DFT results

a-InGaZnO4 (low density, 5.53 g/cc), Zn atom (bonded to 4 O; 3.27 Å from the defect) at an O vacancy holding one H (charge -1; as H on metal; the missing O was bonded to 1 In and 2 Zn; nearest metals Zn at 1.2 Å, In at 1.9 Å, Zn at 2.1 Å, Ga at 3.1 Å and Zn at 3.7 Å) | HSE06 on r2SCAN geometries (remark: such values missed their lab check; a learned potential made the glass; metals trap two of the electrons, and in HSE06 such forms are almost never as stable as charge +1; includes a lasting rearrangement of the glass) | C_Q(⁶⁷Zn) 32.4 MHz